crystal; space group; case; method; remark; result
InGa₃TeSe₃; No. 156; -; PBE+D3(BJ); -; "lattice constant a 3.900 Å; lattice constant c 16.39 Å; density 5.293 g/cm³; mean distance to the nearest neighbour 2.545 Å; shortest distance from In to its first shell of neighbours 2.613 Å; longest distance from In to its first shell of neighbours 2.781 Å"
IrCuAl; P3m1; -; GGA-PBEsol; -; calculated band gap 0.00 eV
AlGa4As5; I-4; -; revTPSS; -; hole mass (harmonic mean over directions) 0.130 m_e
ordered AgI₀.₇₅Cl₀.₂₅; No. 221; -; PBE+D3; -; hole mass (harmonic mean over directions) 0.419 m_e
Co₄HfVSi₄; No. 65; -; PET-OMat-S (machine-learned potential); -; bulk modulus 183 GPa
ScGaN2; R-3m; -0.75% uniaxial strain along [0001]; GGA-PBE; -; volume 10.6 Å³ per atom
B2 CoFe; Pm-3m; -; SevenNet-l3i5 (machine-learned potential); -; "shear modulus (Hill average) 35.95 GPa; Young's modulus (Hill average) 91.58 GPa; elastic constant C11 75.96 GPa; elastic constant C12 63.28 GPa; elastic constant C44 91.67 GPa; Poisson's ratio (Hill average) 0.274"
ordered Si₀.₁₂₅Ge₀.₈₇₅; No. 38; [010] axis strained uniaxially by +1%; GGA-PBE; -; calculated band gap 0.00 eV
ordered Ge₀.₂₅Si₀.₇₅O₂; No. 143; -2% (11-20) biaxial strain; PW91; -; calculated band gap 5.04 eV
ordered Sn₀.₂₅Ge₀.₇₅; No. 156; -0.8% (0001) biaxial strain; GFN1-xTB (tight binding); -; volume 25.9 Å³ per atom
ordered Sr₀.₅Ca₀.₅O; No. 166; [0001] axis strained uniaxially by +2.4%; GGA-PBE; -; volume 16.0 Å³ per atom
rock-salt TaC; -; -; r²SCAN; -; "density of states within about 0.2 eV of the Fermi level 0.305 states/eV per atom; mean Fermi velocity 9.943 10⁵ m/s"
MgHf₂O₅; No. 63; -1% (010) biaxial strain; GGA-PBEsol; -; "longest distance from Hf to its first shell of neighbours 2.226 Å; strain normal to the (010) plane 0.808 %"
In₂GaAlSbAs₃; No. 25; [010] axis strained uniaxially by +1%; HSE; -; calculated band gap 0.95 eV
Pd3Nb2Se8; Pbam; +2% biaxial strain in the (001) plane, other dimensions held; r²SCAN; -; electron effective mass 0.57 electron masses
TaMoCo₂; No. 65; shear strain of +1.2% between the [001] and [100] directions; GGA-PBE; doubtful: the k-mesh, or the interpolation on it, may be too coarse; "density of states within about 0.2 eV of the Fermi level 0.975 states/eV per atom; mean Fermi velocity 3.767 10⁵ m/s"
Na6AsPSe8; P-4; +1.5% biaxial strain in the (001) plane, other dimensions held; HSE06@PBE; -; calculated smallest direct gap 1.571 eV
Y₂Sc₃N₅; No. 12; [100] axis strained uniaxially by -0.8%; GGA-PBEsol; -; "energy relative to the unstrained cell 0.910 meV/atom; uniaxial stress, positive in tension -2.757 GPa"
W2MoGe3Si3; I4mm; -1% biaxial strain in the (001) plane; PET-MAD-S 1.6 (machine-learned potential); -; volume 13.9 Å³ per atom
Mn₃Al; No. 139; same cell size and shape as Mn₃Ga; r²SCAN; -; magnetic moment 0.47 μB per atom
TiHf₃Se₂Te₆; No. 156; -; HSEsol; -; calculated band gap 0.00 eV
GaAlNP; No. 160; at p = 10 GPa; r2SCAN+D4; -; volume 14.0 Å³ per atom
BiCrO₃; No. 155; -; GGA-PBEsol; -; formation energy -1.43 eV per atom
ordered GeS₀.₂₅Se₀.₇₅; No. 6; [010] axis strained uniaxially by -2.25%; LDA; -; calculated smallest direct gap 0.822 eV